Simulation summary

Calculations on Ag2ZnP2S6 (space group C2/c) with r²SCAN+rVV10 yield a NN P–S separation of 2.01 Å, a NN Zn–S separation of 2.39 Å and a NN Ag–S separation of 2.47 Å.
With r2SCAN meta-GGA, we obtain for CeRePO (space group P4/nmm) an average volume per atom of 16.5 A^3/atom.
With r2SCAN meta-GGA, we obtain for Ti4ZnC2 (space group Cmcm) a Ti 3d partial density of states at the Fermi level per eV per Ti atom of 0.72, a Zn 3d partial density of states at the Fermi level per eV per Zn atom of 0.028 and a C 2p partial density of states at the Fermi level per eV per C atom of 0.063.
Calculations on MgScHfS4 (space group Imma) with r2SCAN meta-GGA yield a bulk modulus B of 82 GPa.
With r²SCAN+rVV10, we obtain for La8Ir3AsTe4 (space group R-3m) an As 4s PDOS per atom integrated over occupied states of 1.5, a band center ε_4s − EF of occupied As states of -10.46 eV, an As 4p PDOS per atom integrated over occupied states of 3.8, a band center ε_4p − EF of occupied As states of -2.47 eV, a Te 5s PDOS per atom integrated over occupied states of 1.6 and a band center ε_5s − EF of occupied Te states of -11.48 eV.
Calculations on TlTh2(PO4)3 (space group C2/c) with r2SCAN meta-GGA yield a Th 5f PDOS per atom integrated over occupied states of 0.5, an occupied Th 5f band centre relative to the VBM of -2.66 eV, a P 3p PDOS per atom integrated over occupied states of 1.0, an occupied P 3p band centre relative to the VBM of -5.15 eV, an O 2p PDOS per atom integrated over occupied states of 4.9 and an occupied O 2p band centre relative to the VBM of -2.81 eV.
With r2SCAN meta-GGA, we obtain for ZrNb2Ga4 (space group I4/mmm) (remark: metallic, and in good metals electrons carry most of the heat) a B/G of 1.67, a compressional wave velocity of 5.79 km s⁻¹, a shear wave velocity of 3.34 km s⁻¹, an average sound velocity of 3.71 km s⁻¹, a TD of 429 K and a minimum lattice thermal conductivity κ_min of 1.0 W/m·K.
With r2SCAN meta-GGA, we obtain for MgSc2S3 (space group P-3m1) an optical reflectivity R at 450 nm of 25 %, an optical reflectivity R at 550 nm of 48 %, an optical reflectivity R at 633 nm of 45 % and an optical reflectivity R at 650 nm of 44 %.
Calculations on La2NiZn3Ge4 (space group P-4m2) with r2SCAN meta-GGA yield a ρ × λ (worst axis) of 46.1 ×10⁻¹⁶ Ω m².
Calculations on YRh2Bi2 (space group Pmmn) with r2SCAN meta-GGA yield a mean Bader charge on yttrium atoms of 1.66 e, a mean Bader charge on rhodium atoms of -0.88 e and a mean Bader charge on bismuth atoms of 0.06 e.
Calculations on 3R-MoTe2 (space group R3m) with r²SCAN+rVV10 yield a Mo 4d PDOS per atom integrated over occupied states of 5.4, an occupied Mo 4d band centre relative to the VBM of -2.32 eV, a Te 5s PDOS per atom integrated over occupied states of 1.8, an occupied Te 5s band centre relative to the VBM of -11.35 eV, a Te 5p PDOS per atom integrated over occupied states of 4.1 and an occupied Te 5p band centre relative to the VBM of -3.09 eV.
Calculations on MgZr4S8 (space group C2/m) with r2SCAN meta-GGA yield a shear elastic modulus of 32.1 GPa, a Young's modulus (Y) of 80.1 GPa, a Poisson's ratio σ of 0.25, a density of 3.76 g/cm3, a bulk modulus of 49.1 GPa and a universal anisotropic index of 1.3.
Calculations on Sr3MgCoO6 (space group C2/c) with r²SCAN+U yield a shear elastic modulus of 68.4 GPa, a Young's modulus (Y) of 173 GPa, a Poisson's ratio σ of 0.27, a density of 5.20 g/cm3, a bulk modulus of 124 GPa and a universal anisotropic index of 0.40.
Calculations on La2Au2Zn3 (space group C2/m) with r2SCAN meta-GGA yield an imaginary part of the dielectric constant due to interband transitions at 0.5 eV of 85, an imaginary part of the dielectric constant due to interband transitions at 0.75 eV of 63, an imaginary part of the dielectric constant due to interband transitions at 1 eV of 50, an imaginary part of the dielectric constant due to interband transitions at 1.25 eV of 36, an imaginary part of the dielectric constant due to interband transitions at 1.5 eV of 25 and an imaginary part of the dielectric constant due to interband transitions at 2 eV of 14.
Calculations on PaSe2BrCl (space group P-1) with r²SCAN+rVV10 yield a Se–Se nearest-neighbor distance of 2.35 Å, a NN Pa–Cl separation of 2.76 Å and a NN Pa–Br separation of 2.91 Å.
Calculations on BaNi2F6 (space group P-31m) with r²SCAN+U yield a NN Ni–F separation of 2.01 Å and a NN Ba–F separation of 2.60 Å.
With r²SCAN+U, we obtain for Li2MnCl4 (space group Imma) a density-of-states mass of conduction electrons of 4.1 m_0, an effective density of states in the conduction band at 300 K of 2.1e+20 cm^-3, an energy separation to the next conduction band of the same spin of 0.33 eV, a hole effective mass of 14 m_0, a valence-band density-of-states effective mass of 14 m_0 and an effective DOS Nv (T = 300 K) of 1.3e+21 cm^-3.
Calculations on triclinic RbNbO3 with r²SCAN+SOC yield a valence-band spin splitting of 0.00 meV, a valence-band linear Rashba/Dresselhaus spin-splitting coefficient of 0.00 eV Å, a conduction-band spin splitting Δc of 0.00 meV and a spin-splitting coefficient α for conduction electrons of 0.00 eV Å.
Calculations on YZrCu2Ga2 (space group P-6m2) with r2SCAN meta-GGA yield a mean Bader charge on yttrium atoms of 1.70 e, a mean Bader charge on zirconium atoms of 1.48 e, a mean Bader charge on copper atoms of -0.81 e and a mean Bader charge on gallium atoms of -0.78 e.
Calculations on La2Zn3Al (space group Imm2) with r2SCAN meta-GGA yield an average volume per atom of 24.2 A^3/atom.
With r²SCAN+rVV10, we obtain for GaGeBr3 (space group Cmcm) an electron effective mass along a of 0.21 m_0, an electron effective mass along [010] of 0.46 m_0 and an electron effective mass me* along the c direction of 1.4 m_0.
Calculations on Li7NpO6 (space group R3) with r²SCAN shifted to the HSE06 gap yield a direct absorption edge (α = 1 μm⁻¹) of 3.70 eV, a calculated excess of the optical onset over the energy gap of 0.39 eV, a direct absorption edge (α = 10 μm⁻¹) of 5.73 eV, a direct contribution to the absorption coefficient at 589 nm of 0.00 per μm and an ideal PCE at 0.5 μm absorber thickness (direct transitions only) of 1.0 %.
Calculations on CaPdIn5 (space group P4/mmm) with r2SCAN meta-GGA (remark: metallic, and in good metals electrons carry most of the heat) yield a κe (Wiedemann–Franz, 300 K) of 54 W/m·K, a B/G of 2.14, a compressional wave velocity of 3.60 km s⁻¹, a shear wave velocity of 1.93 km s⁻¹, an average sound velocity of 2.16 km s⁻¹, a TD of 223 K and a minimum lattice thermal conductivity κ_min of 0.50 W/m·K.
Calculations on Cs4HCl2F (space group P2/m) with r²SCAN+rVV10 yield a formation energy per atom of -1.94 eV atom⁻¹.